Calculated properties

| Compound | Space group | Method | Result |
|---|---|---|---|
| Ca2Mg5Ag3 | Cmc21 | r2SCAN | resistivity times mean free path along worst axis 24.5 ×10⁻¹⁶ Ω m² |
| Ta$_{2}$BP | P6$_{3}$/mmc | r2SCAN | resistivity times mean free path along worst axis 26.9 ×10⁻¹⁶ Ω m² |
| RbAu4In6 | P-6m2 | r2SCAN | resistivity times mean free path along worst axis 22.5 ×10⁻¹⁶ Ω m² |
| monoclinic RbAgCrTe3 | P21/m | r2SCAN+rVV10 | resistivity times mean free path along worst axis 899 ×10⁻¹⁶ Ω m²; spin polarisation of current 2 % |